With r2SCAN+rVV10 with HSE06 band edges, we obtain for Fm-3m Ag(110) on P63mc AlN(11-20), fit 2 (remark: this method failed a lab check: a barrier's change between two metals on one substrate) an electron barrier of 2.76 eV and a hole barrier of 2.89 eV.

With r2SCAN+rVV10 with HSE06 band edges, we obtain for monolayer PtTe2 on NbS2 (remark: this method failed a lab check: a barrier's change between two contacts, against spectra) an electron barrier of 0.999 eV and a hole barrier of -0.348 eV.